Calculated properties

Q: What does DFT-r2SCAN give for the (201) face of cubic K2Sn2O3 (remark: on (201), N nearest to Sn, H to O)?
A: The DFT-r2SCAN reaction barrier for NH3 dissociation from the adsorbed molecular precursor is 0.02 eV and the DFT-r2SCAN transition-state energy for bond cleavage in NH3 is -1.14 eV.

Q: What does DFT-r2SCAN give for the (011) face of Yb2NiZnSn2 (No. 26) (remark: on the Yb2NiSn side of (011), N next to Yb, H to Ni and Yb)?
A: The DFT-r2SCAN reaction barrier for NH3 dissociation from the adsorbed molecular precursor is 0.70 eV, the DFT-r2SCAN transition-state energy for bond cleavage in NH3 is -0.28 eV and the r2SCAN energy of NH3 fragments coadsorbed on neighboring sites is -1.35 eV.

Q: What does DFT-r2SCAN give for the (111) face of SrLaCu2Ge2N2 (No. 99) (remark: on the second side of (111), nearest to La and N)?
A: The DFT-r2SCAN reaction barrier for NH3 dissociation from the adsorbed molecular precursor is 0.60 eV, the DFT-r2SCAN transition-state energy for bond cleavage in NH3 is -0.17 eV and the r2SCAN energy of NH3 fragments coadsorbed on neighboring sites is -0.51 eV.

Task: estimate the DFT-r2SCAN result for the (102) face of Al4BiSb3 (No. 121) (remark: on (102), N next to Al, H to Sb).
Answer: DFT-r2SCAN reaction barrier for NH3 dissociation from the adsorbed molecular precursor 1.42 eV, DFT-r2SCAN transition-state energy for bond cleavage in NH3 -0.08 eV and r2SCAN energy of NH3 fragments coadsorbed on neighboring sites -0.50 eV

Task: estimate the DFT-r2SCAN result for the (130) face of ThGeO (No. 63) (remark: on (130), N next to Th, H to Ge and Th).
Answer: DFT-r2SCAN reaction barrier for NH3 dissociation from the adsorbed molecular precursor 0.87 eV and DFT-r2SCAN transition-state energy for bond cleavage in NH3 -0.09 eV

Q: What does DFT-r2SCAN give for the (121) face of Sr6PbGeO2 (No. 63) (remark: on (121), N next to Sr, H to O and Sr)?
A: The DFT-r2SCAN reaction barrier for NH3 dissociation from the adsorbed molecular precursor is 0.22 eV and the DFT-r2SCAN transition-state energy for bond cleavage in NH3 is -0.45 eV.

Task: estimate the DFT-r2SCAN result for the (101) face of ordered Ba0.25Sr0.75Ag (No. 6) (remark: on the Sr side of (101), N next to Ba and Sr, H to Ag and Ba).
Answer: DFT-r2SCAN reaction barrier for NH3 dissociation from the adsorbed molecular precursor 0.88 eV, DFT-r2SCAN reaction barrier for NH3 dissociation starting from the free molecule and clean surface 0.18 eV and DFT-r2SCAN transition-state energy for bond cleavage in NH3 0.18 eV

Q: What does DFT-r2SCAN give for the (10-1) face of Y4GaTe3 (No. 13) (remark: on (10−1), N next to Y, H to Ga and Y)?
A: The DFT-r2SCAN reaction barrier for NH3 dissociation from the adsorbed molecular precursor is 0.96 eV, the DFT-r2SCAN transition-state energy for bond cleavage in NH3 is -0.13 eV and the r2SCAN energy of NH3 fragments coadsorbed on neighboring sites is -1.12 eV.

Q: What does DFT-r2SCAN give for the (10-12) face of Sc2CSe (No. 194) (remark: on (10−12), N next to Sc, H to C and Sc)?
A: The DFT-r2SCAN reaction barrier for NH3 dissociation from the adsorbed molecular precursor is 0.62 eV and the DFT-r2SCAN transition-state energy for bond cleavage in NH3 is -0.76 eV.

Q: What does DFT-r2SCAN give for the (102) surface of GaAl3Sb4 (I-42m) (remark: on (102), N next to Al, H to Sb)?
A: The DFT-r2SCAN reaction barrier for NH3 dissociation from the adsorbed molecular precursor is 1.38 eV, the DFT-r2SCAN transition-state energy for bond cleavage in NH3 is -0.14 eV and the r2SCAN energy of NH3 fragments coadsorbed on neighboring sites is -0.56 eV.

Task: estimate the DFT-r2SCAN result for the (10-1) face of Sc6GeC2Se3 (No. 12) (remark: on (10−1), N next to Sc, H to C and Sc).
Answer: DFT-r2SCAN reaction barrier for NH3 dissociation from the adsorbed molecular precursor 0.81 eV and DFT-r2SCAN transition-state energy for bond cleavage in NH3 -0.25 eV

Q: What does DFT-r2SCAN give for the (010) face of ordered Ba1.5Sr0.5Ge (No. 26) (remark: on (010), N next to Ba, H to Ba and Ge)?
A: The DFT-r2SCAN reaction barrier for NH3 dissociation from the adsorbed molecular precursor is 0.50 eV and the DFT-r2SCAN transition-state energy for bond cleavage in NH3 is -0.09 eV.

Task: estimate the DFT-r2SCAN result for the (010) face of Ca2YAu3 (No. 65) (remark: on (010), nearest to Au and Ca).
Answer: DFT-r2SCAN reaction barrier for NH3 dissociation from the adsorbed molecular precursor 0.86 eV, DFT-r2SCAN reaction barrier for NH3 dissociation starting from the free molecule and clean surface 0.11 eV, r2SCAN energy of NH3 fragments coadsorbed on neighboring sites -1.28 eV and DFT-r2SCAN transition-state energy for bond cleavage in NH3 0.11 eV

Task: estimate the DFT-r2SCAN result for the (11-20) surface of SrLaIn2As3 (P3m1) (remark: on (11−20), N next to La and Sr, H to As and La).
Answer: DFT-r2SCAN reaction barrier for NH3 dissociation from the adsorbed molecular precursor 0.59 eV, DFT-r2SCAN transition-state energy for bond cleavage in NH3 -0.35 eV and r2SCAN energy of NH3 fragments coadsorbed on neighboring sites -1.14 eV

Task: estimate the DFT-r2SCAN result for the (10-12) face of Eu2HfN3 (No. 164) (remark: on (10−12), N next to Eu, H to Eu and N).
Answer: DFT-r2SCAN reaction barrier for NH3 dissociation from the adsorbed molecular precursor 0.31 eV

Q: What does DFT-r2SCAN give for the (101) surface of Ba4GeO3 (P21/m) (remark: on (101), nearest to O)?
A: The DFT-r2SCAN reaction barrier for NH3 dissociation from the adsorbed molecular precursor is 0.20 eV, the DFT-r2SCAN transition-state energy for bond cleavage in NH3 is -0.36 eV and the r2SCAN energy of NH3 fragments coadsorbed on neighboring sites is -0.59 eV.

Task: estimate the DFT-r2SCAN result for the (112) face of ordered Ga0.5Al0.5Sb (No. 115) (remark: on (112), N next to Al, H to Sb).
Answer: DFT-r2SCAN reaction barrier for NH3 dissociation from the adsorbed molecular precursor 1.34 eV, DFT-r2SCAN transition-state energy for bond cleavage in NH3 -0.12 eV and r2SCAN energy of NH3 fragments coadsorbed on neighboring sites -0.60 eV

Q: What does DFT-r2SCAN give for the (111) face of CaB6 (No. 221) (remark: on (111), nearest to B)?
A: The DFT-r2SCAN reaction barrier for NH3 dissociation from the adsorbed molecular precursor is 1.43 eV, the DFT-r2SCAN reaction barrier for NH3 dissociation starting from the free molecule and clean surface is 0.56 eV and the DFT-r2SCAN transition-state energy for bond cleavage in NH3 is 0.56 eV.

Q: What does DFT-r2SCAN give for the (110) face of Heusler Co2TiSn (No. 225) (remark: on (110), nearest to Co)?
A: The DFT-r2SCAN reaction barrier for NH3 dissociation from the adsorbed molecular precursor is 0.75 eV and the DFT-r2SCAN transition-state energy for bond cleavage in NH3 is -0.37 eV.

Q: What does DFT-r2SCAN give for the (100) face of YNi4In (No. 216) (remark: on (100), N next to Y, H to Ni and Y)?
A: The DFT-r2SCAN reaction barrier for NH3 dissociation from the adsorbed molecular precursor is 0.75 eV, the DFT-r2SCAN transition-state energy for bond cleavage in NH3 is -0.29 eV and the r2SCAN energy of NH3 fragments coadsorbed on neighboring sites is -1.04 eV.

Q: What does DFT-r2SCAN give for the (110) face of Al2TeS2 (No. 109) (remark: on (110), N next to Al, H to Al and S)?
A: The DFT-r2SCAN reaction barrier for NH3 dissociation from the adsorbed molecular precursor is 1.23 eV and the DFT-r2SCAN transition-state energy for bond cleavage in NH3 is -0.47 eV.

Q: What does DFT-r2SCAN give for the (100) face of UHf3C4 (No. 221) (remark: on the UHfC2 side of (100), N next to U, H to C and U)?
A: The DFT-r2SCAN reaction barrier for NH3 dissociation from the adsorbed molecular precursor is 0.68 eV and the DFT-r2SCAN transition-state energy for bond cleavage in NH3 is -0.03 eV.

Q: What does DFT-r2SCAN give for the (10-1) face of Ba2ZnGa (No. 11) (remark: on (10−1), N next to Ba, H to Ba and Ga)?
A: The DFT-r2SCAN reaction barrier for NH3 dissociation from the adsorbed molecular precursor is 0.73 eV, the DFT-r2SCAN reaction barrier for NH3 dissociation starting from the free molecule and clean surface is 0.18 eV, the r2SCAN energy of NH3 fragments coadsorbed on neighboring sites is -1.49 eV and the DFT-r2SCAN transition-state energy for bond cleavage in NH3 is 0.18 eV.

Q: What does DFT-r2SCAN give for the (011) face of Ca2ZnAl (No. 26) (remark: on the second side of (011), N next to Ca, H to Al and Ca)?
A: The DFT-r2SCAN reaction barrier for NH3 dissociation from the adsorbed molecular precursor is 0.73 eV, the DFT-r2SCAN transition-state energy for bond cleavage in NH3 is -0.14 eV and the r2SCAN energy of NH3 fragments coadsorbed on neighboring sites is -1.83 eV.